Simulation summary

formula & symmetry & method & result & observed \\
\hline
LiMnPO4 & Pna21 & hybrid DFT (HSE06) & calculated minimum direct band gap 5.30 eV; mass density 2.94 g cm⁻³ & LiMnPO4 (lithiophilite, Pnma): density = 3.34 g/cm³ \\
Mg2Cd2SeS3 & P-4m2 & DD-r2SCANH with spin-orbit coupling & DD-r²SCANH direct–fundamental gap difference E_g,dir − E_g 0.00 eV & - \\
HfCoP & F-43m & DFT (r2SCAN) & magnetization M 0.0 μ_B/atom & - \\
Cs3Au3Bi2 & R-3m & r2SCAN+rVV10 & ΔE_f -0.4 eV/atom & - \\